First-principles data

r2SCAN+rVV10 predicts that the reaction GeH2* → GeH* + H* (decomposition of an adsorbed fragment; the group's H moves to a surface Si atom that is bonded to its site) bridging neighbouring atoms of two dimers in one row (Si and Si) on otherwise clean silicon (001)-(2×1) surface (2.36 nm² surface cell) (remark: this method missed its lab check on barriers; a state with two lone dangling bonds may have a lower, spin-polarized form) has an energy barrier of 0.81 eV and a barrier for the reverse reaction of 0.94 eV.
optB88-vdW//r2SCAN+rVV10 predicts that the reaction Ru(chd)(CO)3 → Ru(chd)(CO)2* + CO* (Ru(chd)(CO)3 = tricarbonyl(1,3-cyclohexadiene)ruthenium) on bare TiN(100) (1.16 nm² cell) (remark: r2SCAN+rVV10 missed its lab check on barriers) has an energy barrier with respect to the adsorbed state of 0.60 eV and a transition-state energy relative to the separated reactants of -0.74 eV.
r2SCAN+rVV10 predicts that the reaction Ru(C6H6)(chd) → Ru(C6H6)* + chd (with further changes of bonds; Ru(C6H6)(chd) = (benzene)(1,3-cyclohexadiene)ruthenium) on methylated amorphous SiO2 (a model of SiOCH), with 2.8 Si-CH3 and 1.4 OH per nm² (1.45 nm² cell) (remark: this method missed its lab check on barriers; a lower path may exist; one patch of a glass that a learned potential made; other bonds change too; the slab may have a lower form) has an energy barrier with respect to the adsorbed state of 2.13 eV and a transition-state energy relative to the separated reactants of 1.30 eV.
r2SCAN+rVV10 predicts that the reaction SiHCl3(g) → SiHCl2* + Cl* (dissociative adsorption; the two halves go to the two atoms of one dimer) at whichever two nearby dimer atoms give the lowest path (bare Ge and bare Ge) on clean Si(001)-2×1, with its top two layers of Ge (2.36 nm² cell) (remark: this method missed its lab check on barriers) has an activation energy with respect to the adsorbed reactant of 0.41 eV, a transition-state energy relative to the separated reactants of 0.00 eV, a barrier for the reverse reaction of 1.62 eV and an overall barrier height, largest energy difference between any state and a later, higher one of 0.41 eV.
optB88-vdW//r2SCAN+rVV10 predicts that the reaction Ru(chd)(CO)3 → RuC9H8O3* (in which its C bonds to the surface's O; Ru(chd)(CO)3 = tricarbonyl(1,3-cyclohexadiene)ruthenium) on hydroxylated (1̄11) surface of monoclinic ZrO₂, with 4.5 bridging OH groups per nm² (1.33 nm² supercell) (remark: r2SCAN+rVV10 missed its lab check on barriers) has an energy barrier with respect to the adsorbed state of 0.92 eV and a transition-state energy relative to the separated reactants of 0.02 eV.
r2SCAN+rVV10 predicts that the reaction OH* + EtOH → OEt* + H2O (EtOH = ethanol) on β-Si₃N₄(0001) with 6.0 OH/nm² and 6.0 NH/nm² (1.50 nm² supercell) (remark: this method missed its lab check on barriers; the slab has a lower form) has an energy barrier with respect to the adsorbed state of 2.20 eV and a transition-state energy relative to the separated reactants of 1.41 eV.
HSE06-D3(BJ)//r2SCAN+rVV10 gives the reaction SiH2CH3* → SiH* + CH4(g) (elimination from an adsorbed fragment; the group's CH3 leaves with one of its own H atoms) at the two atoms of one dimer (Ge-SiH2CH3 and Ge-H) on otherwise hydrogen-covered germanium (001)-(2×1) surface (2.56 nm² surface cell) (remark: not checked against measurements) an activation energy relative to the initial point of the path of 2.84 eV, an E_b,rev referenced to the adsorbed products of 1.25 eV and an E_a,overall incl. desorption (largest energy increase from any state to a later one) of 2.84 eV.
RPBE//r2SCAN+rVV10 gives the etch step *AlCl + *O + HF(g) + HF(g) → *AlCl-F + *O-H + HF(g) (HF splitting its H-F bond over AlCl and O, with a second HF as the proton's relay) on chlorinated α-Al₂O₃(0001) surface with 5.1 terminal Cl/nm² and 5.1 bridging OH/nm² (1.37 nm² surface cell) (remark: not checked against measurements; a higher saddle may lie on the way; the saddle covers only a later part of the step) a barrier height above the first point on the reaction path of 0.24 eV, a transition-state energy relative to the separated reactants of 0.41 eV and an effective activation energy E_a,eff (largest rise from any state to any subsequent state, desorption included) of 0.41 eV.
r2SCAN+rVV10 predicts that the etch step CF4(g) → CF3 (on 1 O) + F (on 1 Hf) (CF4 breaking its C-F bond) on bare amorphous HfO₂ surface (1.19 nm² surface cell) (remark: not checked against measurements; one patch of a glass that a learned potential made) has a reaction barrier with respect to the adsorbed reactant of 1.66 eV, a transition-state energy relative to the separated reactants of 1.16 eV, a reverse activation barrier, E_a,rev of 3.34 eV and a maximum energy climb along the reaction path, from any state to a later one of 1.66 eV.
rev-vdW-DF2//r2SCAN+rVV10 predicts that the reaction MoCl5 → MoCl5* (between the inhibitors) at a full inhibitor layer of ethanol (bound by EtOH → C2H5O* + ½ H2; 5.7 per nm²) on clean Ru(0001) surface (1.57 nm² supercell) (remark: not checked against measurements; the adsorbed precursor is ionized, so this holds only at about one per cell; the inhibitors move aside, over an unknown barrier; the top may be a constrained point on the way into the layer) has an energy barrier with respect to the adsorbed state of 0.33 eV.